| formula | symmetry | theory | remark | formation energy [eV/atom] |
|---|---|---|---|---|
| MoVSeTe3 | P3m1, No. 156 | r2SCAN+rVV10 | doubtful: it includes the strain energy of another functional's geometry | -0.45 |